Computed values

Formula; Symmetry; Functional; Remark; Formation energy referenced to the Fm-3m phases of AgCl and AgBr [meV atom⁻¹]
ordered AgBr0.5Cl0.5; P4/mmm; revPBE; doubtful: it includes the strain energy of another functional's geometry; 2.645